Crystal & Symmetry & Case & Functional & Result \\
\hline
Mg5HgSTe5 & Pmm2 & - & r²SCAN & enthalpy of formation -0.98 eV/atom \\
Ta$_{3}$MoN$_{2}$ & P3m1 & +3% biaxial strain in the (0001) plane & optB88-vdW & density of states N(E) averaged over approximately E$_{F}$ ± 0.2 eV 0.512 states/eV per atom \\